PW91 gives SnSi2 (space group Fm-3m) (at 3 GPa) (remark: doubtful: it includes the strain energy of another functional's geometry) an enthalpy difference with respect to the Imma structure of 609.9 meV/atom.